DFT results

trigonal ordered CdS0.5Se0.5 in P3m1, trigonal, P atom occupying a S lattice site (PS), sublattice concentration 1/9; DFT (PBEsol) (remark: doubtful); total spin magnetic moment of the cell: 0.001 μB; maximum atom-resolved spin moment: 0.000 μB
AuBr in P42/ncm, Cd substituting for Au, 1 in 16; PBE+D3(BJ) (remark: doubtful); total spin magnetic moment of the cell: 0.991 μB
WMoS4 in R3m, neutral W vacancy, 24-atom cell; HSE06 hybrid DFT; total spin magnetic moment of the cell: 0.000 μB; maximum atom-resolved spin moment: 0.001 μB
Ba2ZrTiO6 in Fm-3m, Ta substituting for Zr, 1 in 4; DFT (PBE) (remark: doubtful); total spin magnetic moment of the cell: 0.330 μB; maximum atom-resolved spin moment: 0.116 μB
rhombohedral IGZO (InGaZnO4) in R3m, rhombohedral, N atom occupying an O lattice site (NO) (next to 3 In and 1 Zn), 25% N substitution; PBE+U; total spin magnetic moment of the cell: 1 μB; maximum atom-resolved spin moment: 0.644 μB
Cd2V2O7 in C2/m, F substituting for O (site 1 of 3), 1 in 21; DFT (PBE); total spin magnetic moment of the cell: 1 μB; maximum atom-resolved spin moment: 0.261 μB
trigonal In6N2As3Sb in P3m1, trigonal, neutral As-site vacancy (VAs) (site 3 of 3), 36 atoms per supercell; DFT-LDA (remark: doubtful); total spin magnetic moment of the cell: 0.335 μB; maximum atom-resolved spin moment: 0.042 μB
orthorhombic InGaAlAs3 in Imm2, orthorhombic, neutral Ga-site vacancy (VGa), 30 atoms per supercell; DFT (PBE) (remark: doubtful); total spin magnetic moment of the cell: 0.499 μB; maximum atom-resolved spin moment: 0.054 μB
monoclinic ordered Ge1.5Si1.5N4 in C2, monoclinic, Nb atom occupying a Ge lattice site (NbGe) (site 1 of 2), sublattice concentration 1/6; r2SCAN meta-GGA; total spin magnetic moment of the cell: 0.999 μB; maximum atom-resolved spin moment: 0.703 μB
SnBiSbTe4, In atom occupying a Sn lattice site (InSn) in a sheet, sublattice concentration 1/4; revPBE (remark: doubtful); total spin magnetic moment of the cell: 0.074 μB; maximum atom-resolved spin moment: 0.017 μB
trigonal Zn6Te5Se in P31m, trigonal, In atom occupying a Zn lattice site (InZn) (site 3 of 3), 5.56% In substitution; DFT-LDA (remark: doubtful); total spin magnetic moment of the cell: 0.000 μB; maximum atom-resolved spin moment: 0.000 μB
trigonal lithium aluminum disulfide (LiAlS2) in P3m1, trigonal, neutral antisite Al on the S sublattice (AlS) (next to 3 Al and 1 Li), 36 atoms per supercell; PBE+D4; total spin magnetic moment of the cell: 0.999 μB; maximum atom-resolved spin moment: 0.084 μB